Relaxed structures from a DFT study of these cases:
- MoO2Br2 adsorbed on wurtzite CoO(0001) with 5.7 bridging OH per nm² (a model of cobalt's native oxide)
- the reaction MoO2Br2 → MoO2Br* + Br* (with one of the surface's O pulled off it and onto the Mo in the product's settled form) on wurtzite CoO(0001) with 5.7 bridging OH per nm² (a model of cobalt's native oxide)
- the reaction O-H* + MoO2Br2 → O-MoO2Br* + HBr on wurtzite CoO(0001) with 5.7 bridging OH per nm² (a model of cobalt's native oxide)

They can include metastable forms and reference structures, such as a clean host or a free molecule. Learned potentials proposed many of the starting structures, and made any amorphous part.

A slab (Br2Co48H16MoO58), relaxed in r2SCAN+rVV10 with the first 40 atoms held:
125
Lattice="12.7368 0 0 -6.3684 11.0304 0 0 0 27.5" pbc="T T F"
H 1.754 0.906 6.001
H 8.122 0.905 6.001
H 0.161 3.662 6
H 6.529 3.664 6.001
H -1.429 6.42 6.001
H 4.937 6.42 6.001
H -3.023 9.176 6.001
H 3.343 9.178 6.001
O 1.616 0.842 6.953
O 7.983 0.842 6.953
O 4.662 0.851 7.036
O 11.029 0.853 7.035
O 0.023 3.598 6.952
O 3.07 3.609 7.035
O 6.391 3.6 6.953
O 9.437 3.61 7.036
O -1.568 6.356 6.953
O 1.477 6.366 7.036
O 4.799 6.357 6.953
O 7.845 6.368 7.035
O -3.161 9.113 6.953
O -0.115 9.124 7.035
O 3.206 9.114 6.953
O 6.253 9.126 7.036
Co -0.131 1.685 7.573
Co 6.238 1.686 7.574
Co -1.722 4.443 7.574
Co 4.645 4.444 7.574
Co -3.314 7.199 7.574
Co 3.053 7.201 7.574
Co -4.906 9.958 7.574
Co 1.46 9.959 7.574
Co 3.228 1.888 7.74
Co 9.595 1.89 7.74
Co 1.635 4.645 7.739
Co 8.002 4.647 7.74
Co 0.044 7.403 7.741
Co 6.411 7.405 7.74
Co -1.55 10.16 7.74
Co 4.818 10.162 7.739
O 6.321 1.821 9.513
O -0.075 1.859 9.509
O -1.691 4.632 9.518
O 4.72 4.599 9.517
O 3.139 7.341 9.517
O -3.228 7.368 9.546
O -4.806 10.089 9.535
O 1.55 10.096 9.51
O 3.21 1.827 9.696
O 9.569 1.854 9.688
O 1.626 4.573 9.695
O 7.933 4.622 9.677
O 0.044 7.337 9.711
O 6.363 7.412 9.687
O -1.613 10.077 9.712
O 4.805 10.141 9.7
Co 1.524 0.916 10.101
Co 7.931 0.914 10.129
Co -0.08 3.71 10.09
Co 6.31 3.669 10.142
Co 3.166 9.194 10.132
Co 4.749 6.445 10.158
Co -1.638 6.457 10.185
Co -3.259 9.182 10.297
Co 0.012 9.196 10.343
Co 4.799 0.899 10.353
Co 11.144 0.944 10.411
Co 3.216 3.667 10.374
Co 9.507 3.698 10.358
Co 1.635 6.41 10.375
Co 7.93 6.467 10.353
Co 6.38 9.234 10.45
O 7.916 0.841 12.042
O 1.445 0.966 12.011
O -0.132 3.789 12.01
O 3.138 9.106 12.047
O 6.285 3.582 12.057
O 4.779 6.391 12.071
O -1.537 6.457 12.144
O 4.827 0.849 12.345
O 9.432 3.669 12.306
O 7.883 6.412 12.298
O -3.261 9.132 12.267
O 0.028 9.176 12.333
O 11.121 0.948 12.377
O 3.251 3.602 12.378
O 1.685 6.295 12.379
O 6.383 9.253 12.404
Co -0.03 1.974 12.749
Co 3.111 1.699 12.817
Co 6.436 1.826 12.786
Co -1.699 4.62 12.752
Co 4.848 4.627 12.797
Co -3.201 7.246 12.769
Co 0.077 7.297 12.838
Co 3.277 7.348 12.796
Co 1.669 10.115 12.779
Co 1.529 4.402 12.867
Co -1.632 10.026 12.938
Co 9.394 1.787 13.042
Co 7.774 4.535 13.036
Co 4.649 10.065 13.036
Co -4.776 10.282 12.979
Co 6.274 7.337 13.136
O 7.761 2.639 14.11
O 6.195 5.422 14.128
O 4.574 8.188 14.11
O 3.001 10.922 14.098
O 0.873 3.048 14.226
O 2.496 0.536 14.26
O -2.854 6.642 14.622
O -1.433 4.162 14.732
H 1.45 2.522 14.793
H -0.51 3.791 14.809
O -1.9 9.632 14.834
H 3.111 0.156 14.898
H 2.894 10.843 15.05
H 7.68 2.582 15.065
H 6.145 5.362 15.086
H 4.489 8.164 15.067
H -1.484 4.976 15.252
Br 0.134 7.275 15.292
Br -4.999 8.716 15.446
Mo -2.513 8.118 15.575
O -2.337 7.958 17.249

A slab (Br2Co48H16MoO58), relaxed in r2SCAN+rVV10 with the first 40 atoms held:
125
Lattice="12.7368 0 0 -6.3684 11.0304 0 0 0 27.5" pbc="T T F"
H 1.754 0.906 6.001
H 8.122 0.905 6.001
H 0.161 3.662 6
H 6.529 3.664 6.001
H -1.429 6.42 6.001
H 4.937 6.42 6.001
H -3.023 9.176 6.001
H 3.343 9.178 6.001
O 1.616 0.842 6.953
O 7.983 0.842 6.953
O 4.662 0.851 7.036
O 11.029 0.853 7.035
O 0.023 3.598 6.952
O 3.07 3.609 7.035
O 6.391 3.6 6.953
O 9.437 3.61 7.036
O -1.568 6.356 6.953
O 1.477 6.366 7.036
O 4.799 6.357 6.953
O 7.845 6.368 7.035
O -3.161 9.113 6.953
O -0.115 9.124 7.035
O 3.206 9.114 6.953
O 6.253 9.126 7.036
Co -0.131 1.685 7.573
Co 6.238 1.686 7.574
Co -1.722 4.443 7.574
Co 4.645 4.444 7.574
Co -3.314 7.199 7.574
Co 3.053 7.201 7.574
Co -4.906 9.958 7.574
Co 1.46 9.959 7.574
Co 3.228 1.888 7.74
Co 9.595 1.89 7.74
Co 1.635 4.645 7.739
Co 8.002 4.647 7.74
Co 0.044 7.403 7.741
Co 6.411 7.405 7.74
Co -1.55 10.16 7.74
Co 4.818 10.162 7.739
O 6.341 1.782 9.515
O -0.073 1.9 9.505
O 4.752 4.537 9.516
O -1.684 4.648 9.514
O 3.152 7.293 9.518
O -3.249 7.408 9.521
O 1.568 10.058 9.523
O -4.872 10.188 9.524
O 3.217 1.794 9.714
O 9.483 1.935 9.671
O 1.675 4.567 9.69
O 7.931 4.678 9.694
O 0.037 7.304 9.711
O 6.364 7.424 9.699
O -1.548 10.064 9.701
O 4.75 10.112 9.675
Co 6.352 3.626 10.134
Co -0.061 3.767 10.09
Co 4.766 6.389 10.13
Co -3.275 9.261 10.15
Co 7.934 0.871 10.183
Co 1.507 0.983 10.199
Co 11.072 0.963 10.221
Co -1.672 6.477 10.183
Co 3.148 9.128 10.155
Co 4.82 0.877 10.386
Co 3.237 3.633 10.407
Co 9.516 3.769 10.403
Co 1.633 6.394 10.408
Co 7.95 6.518 10.399
Co 0.04 9.148 10.394
Co 6.352 9.265 10.41
O 6.423 3.45 12.03
O -0.041 3.893 11.998
O 4.845 6.206 12.031
O 3.229 8.953 12.043
O 8.047 0.71 12.076
O 1.372 1.154 12.13
O -1.747 6.5 12.094
O -3.377 9.368 12.062
O 10.989 0.907 12.156
O 4.918 0.803 12.371
O 3.305 3.551 12.413
O 9.494 3.831 12.356
O 1.719 6.308 12.401
O 7.923 6.572 12.389
O 0.125 9.065 12.388
O 6.338 9.328 12.398
Co -0.258 2.075 12.53
Co -3.194 7.575 12.824
Co 3.184 1.654 12.892
Co 6.571 1.729 12.872
Co 1.602 4.407 12.918
Co 4.971 4.474 12.853
Co 7.803 4.644 12.887
Co -0.02 7.155 12.874
Co 3.378 7.22 12.861
Co 6.213 7.415 12.878
Co -1.618 9.935 12.875
Co 1.78 10.005 12.854
Co 4.623 10.133 12.943
Co -4.83 10.363 12.939
Co 9.499 1.898 12.996
Co -1.59 4.731 12.999
O -1.374 2.81 14.039
O 2.685 0.313 14.208
O 7.953 2.071 14.219
O 6.347 4.793 14.231
O 4.769 7.53 14.239
O -2.206 8.595 14.206
O 3.151 10.267 14.249
O -0.573 5.886 14.28
O 1.161 3.287 14.577
O -0.131 0.373 14.75
H 6.221 5.522 14.848
H -1.635 8.111 14.814
H -3.12 10.895 14.847
H 7.883 2.698 14.945
H 0.02 5.499 14.933
H 4.657 8.239 14.882
H 3.094 10.938 14.944
H 1.876 3.241 15.229
Mo -0.305 1.964 15.32
Br 10.408 1.783 16.748
Br 1.099 2.262 17.381

A slab (Br2Co48H16MoO58), relaxed in r2SCAN+rVV10 with the first 40 atoms held:
125
Lattice="12.7368 0 0 -6.3684 11.0304 0 0 0 27.5" pbc="T T F"
H 1.754 0.906 6.001
H 8.122 0.905 6.001
H 0.161 3.662 6
H 6.529 3.664 6.001
H -1.429 6.42 6.001
H 4.937 6.42 6.001
H -3.023 9.176 6.001
H 3.343 9.178 6.001
O 1.616 0.842 6.953
O 7.983 0.842 6.953
O 4.662 0.851 7.036
O 11.029 0.853 7.035
O 0.023 3.598 6.952
O 3.07 3.609 7.035
O 6.391 3.6 6.953
O 9.437 3.61 7.036
O -1.568 6.356 6.953
O 1.477 6.366 7.036
O 4.799 6.357 6.953
O 7.845 6.368 7.035
O -3.161 9.113 6.953
O -0.115 9.124 7.035
O 3.206 9.114 6.953
O 6.253 9.126 7.036
Co -0.131 1.685 7.573
Co 6.238 1.686 7.574
Co -1.722 4.443 7.574
Co 4.645 4.444 7.574
Co -3.314 7.199 7.574
Co 3.053 7.201 7.574
Co -4.906 9.958 7.574
Co 1.46 9.959 7.574
Co 3.228 1.888 7.74
Co 9.595 1.89 7.74
Co 1.635 4.645 7.739
Co 8.002 4.647 7.74
Co 0.044 7.403 7.741
Co 6.411 7.405 7.74
Co -1.55 10.16 7.74
Co 4.818 10.162 7.739
O 6.316 1.842 9.509
O -0.016 1.851 9.506
O -1.685 4.575 9.529
O 4.714 4.557 9.525
O 3.149 7.315 9.534
O -3.215 7.364 9.499
O -4.835 10.107 9.52
O 1.55 10.129 9.527
O 9.567 1.849 9.715
O 3.204 1.875 9.67
O 1.587 4.621 9.677
O 7.972 4.604 9.703
O 0.034 7.37 9.701
O 6.323 7.359 9.7
O -1.552 10.103 9.681
O 4.799 10.104 9.691
Co -1.621 6.434 10.13
Co -3.218 9.208 10.129
Co 3.142 9.178 10.138
Co 1.569 0.918 10.153
Co 7.898 0.938 10.189
Co -0.057 3.697 10.15
Co 6.322 3.664 10.194
Co 4.711 6.387 10.216
Co 4.785 0.916 10.348
Co 11.186 0.926 10.336
Co 7.958 6.477 10.315
Co 3.15 3.669 10.358
Co 9.536 3.682 10.434
Co 1.596 6.446 10.438
Co 0.026 9.207 10.419
Co 6.376 9.2 10.418
O -1.638 6.376 12.044
O -3.218 9.17 12.037
O 1.617 0.908 12.062
O 7.837 0.989 12.131
O 6.382 3.609 12.105
O -0.074 3.66 12.059
O 4.758 6.277 12.124
O 3.141 9.155 12.06
O 3.074 3.83 12.191
O 4.729 0.851 12.264
O 11.245 0.897 12.301
O 7.999 6.532 12.263
O 1.593 6.472 12.4
O 0.039 9.208 12.391
O 6.41 9.201 12.392
O 9.493 3.636 12.483
Co -3.11 7.408 12.743
Co 9.522 1.701 12.839
Co 0.099 1.888 12.754
Co -1.573 4.613 12.797
Co 7.834 4.658 12.842
Co 3.264 7.363 12.775
Co -4.692 10.164 12.791
Co 1.656 10.182 12.762
Co 6.256 1.835 12.934
Co 4.778 4.54 12.94
Co -0.126 7.307 13.042
Co 6.283 7.287 13.047
Co 4.695 10.047 13.03
Co -1.709 10.065 13.038
Co 3.104 1.821 13.092
Co 1.469 4.575 13.119
O 3.083 11.02 14.045
O 1.412 2.701 14.071
O 4.591 2.897 14.06
O -0.223 5.427 14.093
O 6.431 5.439 14.074
O -1.759 8.181 14.083
O 4.623 8.174 14.072
O -3.319 10.926 14.126
H 9.279 0.043 14.989
H 1.39 2.686 15.032
H 6.448 5.31 15.036
H 4.505 8.024 15.014
H -1.871 8.152 15.036
H -0.245 5.395 15.053
H -3.388 10.928 15.085
Br 6.92 1.722 15.448
Br 3.104 5.166 15.595
Mo 4.775 3.165 15.902
O 5.952 4.479 16.745
O 3.885 2.148 16.896
H 5.477 5.236 17.108

A slab (Br2Co48H16MoO58), relaxed in r2SCAN+rVV10 with the first 40 atoms held:
125
Lattice="12.7368 0 0 -6.3684 11.0304 0 0 0 27.5" pbc="T T F"
H 1.754 0.906 6.001
H 8.122 0.905 6.001
H 0.161 3.662 6
H 6.529 3.664 6.001
H -1.429 6.42 6.001
H 4.937 6.42 6.001
H -3.023 9.176 6.001
H 3.343 9.178 6.001
O 1.616 0.842 6.953
O 7.983 0.842 6.953
O 4.662 0.851 7.036
O 11.029 0.853 7.035
O 0.023 3.598 6.952
O 3.07 3.609 7.035
O 6.391 3.6 6.953
O 9.437 3.61 7.036
O -1.568 6.356 6.953
O 1.477 6.366 7.036
O 4.799 6.357 6.953
O 7.845 6.368 7.035
O -3.161 9.113 6.953
O -0.115 9.124 7.035
O 3.206 9.114 6.953
O 6.253 9.126 7.036
Co -0.131 1.685 7.573
Co 6.238 1.686 7.574
Co -1.722 4.443 7.574
Co 4.645 4.444 7.574
Co -3.314 7.199 7.574
Co 3.053 7.201 7.574
Co -4.906 9.958 7.574
Co 1.46 9.959 7.574
Co 3.228 1.888 7.74
Co 9.595 1.89 7.74
Co 1.635 4.645 7.739
Co 8.002 4.647 7.74
Co 0.044 7.403 7.741
Co 6.411 7.405 7.74
Co -1.55 10.16 7.74
Co 4.818 10.162 7.739
O -0.067 1.824 9.521
O 6.306 1.828 9.521
O -1.645 4.602 9.522
O 4.732 4.58 9.533
O 3.129 7.348 9.518
O -3.166 7.39 9.493
O -4.846 10.1 9.522
O 1.545 10.081 9.511
O 3.201 1.85 9.707
O 9.576 1.87 9.702
O 1.619 4.596 9.699
O 7.954 4.594 9.696
O 0.041 7.369 9.691
O 6.364 7.379 9.695
O -1.556 10.15 9.697
O 4.816 10.143 9.703
Co 1.544 0.922 10.145
Co 7.92 0.907 10.087
Co -0.039 3.673 10.133
Co 4.717 6.428 10.142
Co -3.212 9.236 10.131
Co 3.164 9.197 10.129
Co 6.313 3.649 10.179
Co -1.596 6.447 10.165
Co 8.009 6.478 10.235
Co 4.777 0.94 10.436
Co 11.144 0.939 10.426
Co 3.191 3.683 10.422
Co 9.56 3.71 10.381
Co 1.6 6.437 10.403
Co 0.004 9.199 10.403
Co 6.372 9.215 10.422
O 7.94 0.79 11.997
O -3.25 9.183 12.042
O 3.211 9.166 12.044
O 1.507 0.85 12.062
O -0.072 3.601 12.051
O 6.353 3.568 12.133
O -1.587 6.41 12.082
O 4.717 6.401 12.085
O 8.071 6.492 12.199
O 4.795 0.937 12.413
O 11.065 0.93 12.415
O 3.209 3.673 12.405
O 9.511 3.75 12.395
O 1.582 6.392 12.362
O 6.346 9.131 12.43
O -0.053 9.166 12.358
Co 1.609 10.025 12.716
Co 0.012 1.838 12.802
Co 9.391 1.837 12.85
Co -1.529 4.63 12.778
Co 4.844 4.603 12.774
Co 7.838 4.663 12.799
Co 6.359 7.231 12.773
Co -3.083 7.428 12.757
Co 3.172 7.369 12.769
Co -4.759 10.117 12.814
Co 6.484 1.767 12.853
Co 3.035 1.766 13.048
Co 1.456 4.517 13.048
Co 4.655 10.038 13.094
Co -1.728 10.066 13.059
Co -0.103 7.285 13.17
O 6.326 5.513 14.032
O 1.399 2.642 14.099
O -0.176 5.361 14.122
O -1.812 8.205 14.109
O -3.386 10.928 14.108
O 7.935 1.961 14.264
O 4.104 8.22 14.335
O 2.612 10.461 14.387
H 8.636 0.301 14.683
H 4.742 7.649 14.782
H 7.923 2.581 14.998
H 6.35 5.499 14.993
H 1.278 2.579 15.05
H -0.226 5.307 15.08
H -1.894 8.197 15.066
H -3.519 10.908 15.06
Br 5.531 10.75 15.484
Br 1.181 7.979 15.729
Mo 3.29 9.37 16.085
O 4.16 8.255 17.023
O 2.733 10.547 17.156

A slab (Br2Co48H16MoO58), relaxed in r2SCAN+rVV10 with the first 40 atoms held:
125
Lattice="12.7368 0 0 -6.3684 11.0304 0 0 0 27.5" pbc="T T F"
H 1.754 0.906 6.001
H 8.122 0.905 6.001
H 0.161 3.662 6
H 6.529 3.664 6.001
H -1.429 6.42 6.001
H 4.937 6.42 6.001
H -3.023 9.176 6.001
H 3.343 9.178 6.001
O 1.616 0.842 6.953
O 7.983 0.842 6.953
O 4.662 0.851 7.036
O 11.029 0.853 7.035
O 0.023 3.598 6.952
O 3.07 3.609 7.035
O 6.391 3.6 6.953
O 9.437 3.61 7.036
O -1.568 6.356 6.953
O 1.477 6.366 7.036
O 4.799 6.357 6.953
O 7.845 6.368 7.035
O -3.161 9.113 6.953
O -0.115 9.124 7.035
O 3.206 9.114 6.953
O 6.253 9.126 7.036
Co -0.131 1.685 7.573
Co 6.238 1.686 7.574
Co -1.722 4.443 7.574
Co 4.645 4.444 7.574
Co -3.314 7.199 7.574
Co 3.053 7.201 7.574
Co -4.906 9.958 7.574
Co 1.46 9.959 7.574
Co 3.228 1.888 7.74
Co 9.595 1.89 7.74
Co 1.635 4.645 7.739
Co 8.002 4.647 7.74
Co 0.044 7.403 7.741
Co 6.411 7.405 7.74
Co -1.55 10.16 7.74
Co 4.818 10.162 7.739
O 6.334 1.794 9.532
O -0.057 1.898 9.503
O 4.745 4.549 9.516
O -1.674 4.655 9.508
O 3.174 7.309 9.526
O -3.26 7.423 9.507
O 1.564 10.095 9.525
O -4.857 10.153 9.516
O 3.232 1.793 9.685
O 9.53 1.892 9.723
O 1.633 4.563 9.689
O 7.934 4.667 9.702
O 0.058 7.303 9.693
O 6.322 7.413 9.699
O -1.532 10.074 9.69
O 4.749 10.154 9.696
Co -0.073 3.744 10.136
Co -1.665 6.506 10.136
Co 7.912 0.881 10.199
Co 1.533 0.97 10.151
Co 6.325 3.639 10.167
Co 4.746 6.368 10.207
Co 3.14 9.15 10.172
Co -3.244 9.265 10.158
Co 11.161 0.976 10.323
Co 7.936 6.536 10.349
Co 4.798 0.871 10.395
Co 3.218 3.631 10.372
Co 9.534 3.77 10.352
Co 1.65 6.394 10.387
Co 0.045 9.145 10.369
Co 6.35 9.26 10.381
O -0.166 3.814 12.048
O -1.756 6.569 12.047
O 1.464 1.058 12.057
O 6.444 3.507 12.077
O 4.855 6.149 12.117
O 3.146 9.018 12.084
O -3.259 9.38 12.065
O 7.972 0.806 12.167
O 11.157 1.029 12.323
O 3.268 3.564 12.323
O 7.915 6.657 12.335
O 0.124 9.014 12.325
O 4.826 0.8 12.368
O 9.508 3.813 12.367
O 1.72 6.303 12.378
O 6.311 9.339 12.368
Co 9.473 1.911 12.608
Co 0.006 2.049 12.849
Co 7.838 4.757 12.773
Co 3.369 7.242 12.842
Co -3.196 7.599 12.843
Co -4.785 10.302 12.837
Co 6.42 1.753 12.853
Co 1.576 4.406 12.866
Co -1.609 4.811 12.859
Co -0.014 7.145 12.861
Co 6.184 7.433 12.877
Co 4.594 10.168 12.861
Co 3.133 1.671 13.016
Co 4.909 4.415 13.02
Co -1.549 9.918 13.014
Co 1.681 10.008 13.014
O 0.939 3.116 14.234
O -0.622 5.845 14.229
O 4.734 7.6 14.229
O 2.466 0.274 14.266
O 6.565 4.875 14.257
O -2.231 8.553 14.265
O 3.207 10.344 14.263
O 0.094 10.653 14.336
O 7.215 2.319 14.625
H 6.993 3.285 14.718
H -0.049 5.364 14.835
H 4.589 8.356 14.81
H 1.497 2.698 14.899
H 6.514 5.574 14.917
H -1.692 8.081 14.908
H -3.394 10.923 14.991
H 3.163 10.97 14.994
Br 4.323 2.869 15.217
Mo 6.141 0.86 15.547
O 4.834 0.254 16.432
Br 7.916 0.598 17.195

A slab (Br2Co48H16MoO58), relaxed in r2SCAN+rVV10 with the first 40 atoms held:
125
Lattice="12.7368 0 0 -6.3684 11.0304 0 0 0 27.5" pbc="T T F"
H 1.754 0.906 6.001
H 8.122 0.905 6.001
H 0.161 3.662 6
H 6.529 3.664 6.001
H -1.429 6.42 6.001
H 4.937 6.42 6.001
H -3.023 9.176 6.001
H 3.343 9.178 6.001
O 1.616 0.842 6.953
O 7.983 0.842 6.953
O 4.662 0.851 7.036
O 11.029 0.853 7.035
O 0.023 3.598 6.952
O 3.07 3.609 7.035
O 6.391 3.6 6.953
O 9.437 3.61 7.036
O -1.568 6.356 6.953
O 1.477 6.366 7.036
O 4.799 6.357 6.953
O 7.845 6.368 7.035
O -3.161 9.113 6.953
O -0.115 9.124 7.035
O 3.206 9.114 6.953
O 6.253 9.126 7.036
Co -0.131 1.685 7.573
Co 6.238 1.686 7.574
Co -1.722 4.443 7.574
Co 4.645 4.444 7.574
Co -3.314 7.199 7.574
Co 3.053 7.201 7.574
Co -4.906 9.958 7.574
Co 1.46 9.959 7.574
Co 3.228 1.888 7.74
Co 9.595 1.89 7.74
Co 1.635 4.645 7.739
Co 8.002 4.647 7.74
Co 0.044 7.403 7.741
Co 6.411 7.405 7.74
Co -1.55 10.16 7.74
Co 4.818 10.162 7.739
O -0.017 1.848 9.503
O 6.305 1.837 9.513
O -1.693 4.58 9.529
O 4.704 4.58 9.515
O 3.154 7.319 9.534
O -3.23 7.374 9.507
O -4.822 10.107 9.522
O 1.544 10.107 9.521
O 3.217 1.869 9.672
O 9.582 1.857 9.712
O 1.576 4.62 9.68
O 7.979 4.611 9.7
O 0.022 7.371 9.699
O 6.328 7.356 9.706
O -1.56 10.11 9.684
O 4.8 10.103 9.692
Co 1.578 0.929 10.144
Co 7.91 0.925 10.129
Co -0.069 3.693 10.14
Co 6.312 3.682 10.145
Co -1.634 6.438 10.129
Co 3.142 9.18 10.141
Co 4.713 6.395 10.236
Co -3.212 9.213 10.16
Co 11.193 0.923 10.339
Co 7.957 6.472 10.345
Co 4.776 0.909 10.392
Co 3.153 3.682 10.356
Co 9.532 3.687 10.442
Co 1.592 6.452 10.415
Co 0.007 9.209 10.432
Co 6.384 9.2 10.411
O 1.613 0.935 12.049
O -0.116 3.626 12.049
O -1.65 6.37 12.044
O 7.895 0.94 12.065
O 6.344 3.665 12.053
O 4.744 6.259 12.148
O 3.131 9.143 12.064
O -3.19 9.191 12.063
O 3.079 3.796 12.218
O 4.73 0.852 12.31
O 11.257 0.874 12.307
O 7.992 6.504 12.299
O 1.587 6.458 12.385
O 0.016 9.194 12.388
O 6.414 9.194 12.387
O 9.477 3.63 12.493
Co 6.303 1.846 12.727
Co -3.113 7.409 12.742
Co 9.542 1.692 12.803
Co 0.1 1.877 12.792
Co -1.591 4.608 12.794
Co 3.254 7.35 12.762
Co 1.632 10.149 12.777
Co -4.695 10.186 12.765
Co 7.799 4.619 12.923
Co 4.765 4.499 12.972
Co 1.432 4.57 13.032
Co -0.138 7.31 13.042
Co 6.275 7.282 13.046
Co 4.684 10.037 13.016
Co 3.093 1.848 13.132
Co -1.716 10.062 13.241
O 9.404 0.012 14.066
O 1.386 2.762 14.072
O -0.22 5.428 14.081
O 6.379 5.446 14.115
O -1.767 8.147 14.119
O 4.603 8.174 14.072
O -3.392 10.954 14.105
O 4.502 2.995 14.264
O 7.066 2.398 14.509
H 7.724 1.748 14.794
H 1.513 2.652 15.023
H -0.256 5.347 15.038
H 4.532 8.094 15.027
H 2.955 10.958 15.02
H 6.359 5.287 15.064
H -1.858 8.09 15.073
H -3.49 11.025 15.064
Mo 5.378 2.271 15.719
Br -0.357 10.806 15.711
Br 3.133 1.729 16.849
O 5.943 3.321 16.895

A slab (Co48H16O56), relaxed in r2SCAN+rVV10 with the first 40 atoms held:
120
Lattice="12.7368 0 0 -6.3684 11.0304 0 0 0 27.5" pbc="T T F"
H 1.754 0.906 6.001
H 8.122 0.905 6.001
H 0.161 3.662 6
H 6.529 3.664 6.001
H -1.429 6.42 6.001
H 4.937 6.42 6.001
H -3.023 9.176 6.001
H 3.343 9.178 6.001
O 1.616 0.842 6.953
O 7.983 0.842 6.953
O 4.662 0.851 7.036
O 11.029 0.853 7.035
O 0.023 3.598 6.952
O 3.07 3.609 7.035
O 6.391 3.6 6.953
O 9.437 3.61 7.036
O -1.568 6.356 6.953
O 1.477 6.366 7.036
O 4.799 6.357 6.953
O 7.845 6.368 7.035
O -3.161 9.113 6.953
O -0.115 9.124 7.035
O 3.206 9.114 6.953
O 6.253 9.126 7.036
Co -0.131 1.685 7.573
Co 6.238 1.686 7.574
Co -1.722 4.443 7.574
Co 4.645 4.444 7.574
Co -3.314 7.199 7.574
Co 3.053 7.201 7.574
Co -4.906 9.958 7.574
Co 1.46 9.959 7.574
Co 3.228 1.888 7.74
Co 9.595 1.89 7.74
Co 1.635 4.645 7.739
Co 8.002 4.647 7.74
Co 0.044 7.403 7.741
Co 6.411 7.405 7.74
Co -1.55 10.16 7.74
Co 4.818 10.162 7.739
O 6.34 1.848 9.517
O -0.074 1.888 9.519
O 4.708 4.564 9.528
O -1.689 4.651 9.513
O 3.114 7.34 9.522
O -3.244 7.362 9.537
O 1.552 10.11 9.515
O -4.805 10.092 9.553
O 3.194 1.827 9.698
O 9.562 1.804 9.661
O 1.603 4.545 9.716
O 7.937 4.623 9.66
O 0.04 7.334 9.697
O 6.303 7.41 9.671
O -1.637 10.078 9.721
O 4.793 10.119 9.695
Co 1.507 0.926 10.124
Co 4.717 6.416 10.148
Co 3.152 9.189 10.145
Co 7.928 0.924 10.183
Co -0.117 3.723 10.183
Co 6.332 3.695 10.199
Co -1.666 6.459 10.2
Co 4.81 0.934 10.31
Co 9.502 3.654 10.307
Co 7.892 6.467 10.321
Co -3.279 9.139 10.308
Co 0.014 9.202 10.295
Co 11.142 0.935 10.388
Co 3.202 3.656 10.415
Co 1.624 6.382 10.354
Co 6.369 9.218 10.433
O 1.443 0.999 12.049
O 7.946 0.882 12.092
O 6.36 3.689 12.108
O -0.287 3.88 12.114
O 4.663 6.366 12.06
O -1.523 6.673 12.136
O 3.129 9.123 12.069
O 9.434 3.516 12.191
O 7.763 6.541 12.204
O 4.876 0.902 12.317
O 11.134 0.897 12.331
O -3.249 9.055 12.346
O 0.058 9.227 12.341
O 3.216 3.584 12.434
O 1.687 6.239 12.442
O 6.395 9.258 12.408
Co 0.167 7.311 12.532
Co -1.658 10.04 12.551
Co -0.098 1.991 12.728
Co -1.936 4.76 12.718
Co 3.133 1.673 12.843
Co 6.492 1.925 12.794
Co 4.847 4.623 12.816
Co 3.244 7.374 12.829
Co 1.706 10.178 12.815
Co 1.444 4.337 12.929
Co -4.748 10.246 12.861
Co -3.285 7.129 12.961
Co 6.21 7.345 13.029
Co 4.661 10.086 13.032
Co 9.469 1.818 13.229
Co 7.937 4.611 13.214
O -3.182 5.529 13.987
O 6.158 5.508 14.118
O 4.575 8.21 14.109
O 2.576 0.353 14.227
O 7.771 2.666 14.178
O 3.057 10.925 14.169
O 0.763 2.988 14.255
H 1.365 2.465 14.798
O 10.576 2.899 14.876
H -1.188 2.987 14.882
H 10.225 3.816 14.852
H -3.2 11.024 14.893
H 7.696 2.596 15.132
H 6.092 5.487 15.076
H 4.524 8.161 15.066
H 2.99 10.844 15.123
